Simulation summary

Formula, Case, Method, Remark, Result
monoclinic hafnium dioxide, "defect pair of a substitutional carbon impurity at the oxygen site and a substitutional scandium impurity at the hafnium site (C_O–Sc_Hf), charge 0, spin 1/2, on the O site with 3 Hf at a mean 2.08 Å, about C1 symmetry, nucleus: Hf with 6 O at 2.01 to 2.29 Å and 1 C at 2.49 Å, 2.49 Å from the atom with the most spin", PBEsol on HSE06 geometries, -, net spin on the atom (in its Voronoi cell) 0.077 electrons
single Mg adatom on Si(111) with one CH3 on each top Si atom, -, r2SCAN+rVV10, this method missed its lab check on metal adatoms, "adsorption energy from the free atom, in one structure with a surface group's bond to H opened 0.023 eV"